First-principles data

| crystal | space group | system | theory | result |
|---|---|---|---|---|
| Sr2FeOsO6 | Fm-3m | +3% biaxial strain in the (111) plane, other dimensions held | DFT-PBE | mean NN distance 2.156 Å; shortest Sr–neighbor distance in the first coordination shell 2.823 Å; largest Sr–ligand distance in the first coordination shell 2.892 Å |
| TaTiCrC | P-3m1 | on the lattice of TaVCrC | DFT (LDA) | mean NN distance 2.210 Å; average Ti-site bond length (3 nearest neighbors) 2.076 Å |